A Zn atom (bonded to 4 O; 3.95 Å from the defect) at interstitial H (charge +1; as a hydroxyl; nearest metals Ga at 2.4 Å, Ga at 2.5 Å, In at 2.5 Å, In at 2.6 Å and Zn at 3.3 Å) in a-InGaZnO$_4$ was studied in LAK on r2SCAN geometries (remark: such values missed their lab check; a learned potential made the glass), where its ⁶⁷Zn quadrupole coupling constant (C_Q) equals -13.0 MHz.